DFT results

## Al-terminated NiAl(100) slab with one Ir atom substituted for Al in its uppermost atomic plane
rev-vdW-DF2 results
remark: this method missed its lab check on pure metals
impurity segregation energy, E(this site) − E(same site type 5.7 Å deep): -1.34 eV

## Hf (hafnium metal) [P63/mmc], Ge substituting for Hf at the I2 intrinsic stacking fault on (0001)
PBEsol on r2SCAN geometries results
remark: not checked against measurements
segregation energy at the site closest to the fault plane (negative = bound): -0.384 eV

## Mg in place of one Si atom 2.6 Å below the Si/Ti-terminated Ti5Si3(0001) surface
RPBE on rescaled rev-vdW-DF2 geometries results
remark: the same calculation in rev-vdW-DF2 missed its lab check on pure metals; run without spin, though it may be magnetic; reference state: run without spin, though it may be magnetic
impurity segregation energy, E(this site) − E(same site type 5.1 Å deep): -0.15 eV

## Nb [Im-3m], Cr on Nb's site at the top of the slip by 1/2[1-11] on (110)
r²SCAN results
remark: not checked against measurements
segregation energy at the site closest to the fault plane (negative = bound): 0.092 eV
E_seg at the most stable site near the fault, negative for binding: 0.013 eV
Δγ per 1% of sites (dilute random solution estimate): 6.8 mJ/m²

## substitutional Co at a site 2.3 Å below the Ru(10-11) surface
rev-vdW-DF2 results
remark: this method missed its lab check on pure metals; its moment differs between functionals, so its structure may too; a lower magnetic state may have been missed; reference state: a lower magnetic state may have been missed
impurity segregation energy, E(this site) − E(same site type 4.4 Å deep): 0.06 eV

## ZrN (zirconium mononitride) [Fm-3m], iron on a zirconium site at a coherent twin boundary on (111) passing through the cation plane
r²SCAN results
remark: not checked against measurements; the reference site may not be converged
segregation energy at the site closest to the fault plane (negative = bound): 0.509 eV
E_seg at the most stable site near the fault, negative for binding: 0.077 eV
Δγ per 1% of sites (dilute random solution estimate): 9.2 mJ/m²

## Zr (zirconium) [P63/mmc], Mn substituting for Zr at the I2 intrinsic stacking fault on (0001)
RPBE on r2SCAN geometries results
remark: not checked against measurements
segregation energy at the site closest to the fault plane (negative = bound): -0.012 eV
E_seg at the most stable site near the fault, negative for binding: -0.087 eV

## Ta (tantalum metal) [Im-3m], Ta-site Zn at the energy barrier top for 1/2[1-11] shear on (110)
PBEsol on r2SCAN geometries results
remark: not checked against measurements
segregation energy at the site closest to the fault plane (negative = bound): -0.109 eV

## Al (aluminium) [Fm-3m], He in an interstitial site at the coherent twin boundary with (111) twin plane
RPBE on rescaled r2SCAN geometries (VASP) results
remark: not checked against measurements
E_seg at the most favorable fault site, negative for attraction to the fault: -0.210 eV

## Au (gold) [Fm-3m], Be replacing Au at the coherent twin interface with (111) twin plane
RPBE on rescaled r2SCAN geometries (VASP) results
remark: not checked against measurements; a lower structure may be missing
segregation energy at the site closest to the fault plane (negative = bound): 0.005 eV
E_seg at the most stable site near the fault, negative for binding: -0.002 eV

## Al3Sc (scandium trialuminide) [Pm-3m], W replacing Al at the coherent twin interface with (111) twin plane, mirror-related twin domains
RPBE on rescaled r2SCAN geometries (VASP) results
remark: not checked against measurements
segregation energy at the site closest to the fault plane (negative = bound): -0.088 eV

## Pd in place of one Si atom 3.1 Å below the Ni-terminated δ-Ni2Si(100) surface, axes b < a < c
BEEF-vdW on rescaled rev-vdW-DF2 geometries results
remark: the same calculation in rev-vdW-DF2 missed its lab check on pure metals; a whole plane shifted sideways, so it may depend on the slab's size
impurity segregation energy, E(this site) − E(same site type 3.5 Å deep): -0.03 eV